At the PBEsol on HSE06 geometries level, Al on Si's site next to interstitial Cu in α-quartz SiO2 (P3221) (charge -1, spin 1/2, about C2 symmetry, nucleus: Cu with 2 O at 2.07 Å and 1 Si at 2.30 Å, part of the defect and with the most spin) (remark: not checked against measurements; this charge is never the stable one) shows a quadrupole coupling eQVzz/h of ⁶³Cu of -25.6 MHz.